Calculated properties

Compound	Space group	Functional	Result
Mg3Co2Ga7	C2/c, no. 15	r2SCAN meta-GGA	shear modulus 48 GPa; Young's modulus 121 GPa
MoS2 on WTe2	-	r2SCAN+rVV10	binding energy 17.7 meV/Å²; spacing 3.63 Å; interface dipole 0.115 eV